| Formula | Symmetry | Case | Method | Result |
|---|---|---|---|---|
| tetragonal ordered Mg0.4Cd0.2Zn0.4Te | No. 119 | - | DD-r2SCANH with spin-orbit coupling | calculated bandgap energy 2.49 eV |
| orthorhombic TcTiSi (001) | No. 62 | - | DFT (r2SCAN) | E_vac − EF 4.49 eV |
| Ni2CuAl | Fm-3m | (210) surface | DFT (r2SCAN) | E_vac − EF 4.52 eV |
| TaNb2C3 | I4/mmm | - | DFT (r2SCAN) | volume per atom 11.2 Å^3/atom |